Calculated properties

r2SCAN+rVV10 predicts that a surface O atom (bonded to Hf, and to Ta of the adsorbate; accepting an H bond from O; level with the adsorbate-free surface's top heavy atom) beside the adsorbed product of the step O-H* + Ta(NtBu)(NEt2)3 → O-Ta(NtBu)(NEt2)2* + HNEt2 on hydroxylated (-111) face of monoclinic-phase HfO<sub>2</sub> bearing 2.3 terminal and 2.3 bridging OH groups per square nanometer (surface coverage 0.76 nm⁻²) (remark: the product may have lower forms) has an oxygen–hafnium bond length of 2.06 angstrom, a length of the O-Ta bond to the adsorbed species of 1.86 angstrom and an accepted H-bond length (H···acceptor, O donor) of 1.93 angstrom.
rev-vdW-DF2//r2SCAN+rVV10 predicts that the reaction O-H* + O-Ti(C5Me5)(OMe)2* → (O)2Ti(C5Me5)(OMe)* + MeOH (later ligand exchange; following O-H* + Ti(C5Me5)(OMe)3 → O-Ti(C5Me5)(OMe)2* + MeOH; the grafted Ti is bonded to one O of the surface) on amorphous SiO2 with 4.1 OH per nm² (1.45 nm² cell) (remark: not checked against measurements; one patch of a glass that a learned potential made) has a ΔE<sub>r</sub> (to separated products, best site found) of 0.93 eV.